With PBE+D3, we obtain for cadmoselite (cadmium selenide) (remark: without LO-TO splitting) an ω_max(Γ) of 194 cm^-1.
Calculations on Al4P2BiSb (Pmm2) with PBE (remark: without LO-TO splitting) yield an ω_max(Γ) of 367 cm^-1.
Calculations on ordered Hf0.8Ti0.2Si (Immm) with PET-OMat-S (machine-learned potential) (remark: without LO-TO splitting) yield an ω_max(Γ) of 350 cm^-1.
Calculations on ordered VZr0.5Ti0.5N2 (Pmm2) with PET-OMat-S (machine-learned potential) (remark: without LO-TO splitting) yield an ω_max(Γ) of 591 cm^-1.
Calculations on ordered W0.5Mo0.5 (Cmmm) (+1.5% axial strain in the [001] direction) with PBE (remark: without LO-TO splitting) yield an ω_max(Γ) of 233 cm^-1.
Calculations on a two-dimensional (2D) nanosheet of PbZnTe2 (biaxial strain ε∥ = +1%) with PET-MAD-S 1.6 (machine-learned potential) (remark: without LO-TO splitting) yield an ω_max(Γ) of 204 cm^-1.
With MACE-MPA-0 (machine-learned potential), we obtain for Ca4BiAs (I4mm) (remark: without LO-TO splitting) an ω_max(Γ) of 210 cm^-1.
With MACE-MPA-0 (machine-learned potential), we obtain for MgLaYO4 (I4mm) (remark: without LO-TO splitting) an ω_max(Γ) of 732 cm^-1.
With SevenNet-l3i5 (machine-learned potential), we obtain for Cu2GaAlO4 (C2/m) (remark: without LO-TO splitting) an ω_max(Γ) of 722 cm^-1.
With AM05, we obtain for Ta2PSbS2 (Cm) (remark: without LO-TO splitting) an ω_max(Γ) of 393 cm^-1.
Calculations on FeCo2Pt (Pmm2) with EAM (force field) (remark: without LO-TO splitting) yield an ω_max(Γ) of 303 cm^-1.
With AM05, we obtain for rock salt nickel hydride (remark: without LO-TO splitting) an ω_max(Γ) of 658 cm^-1.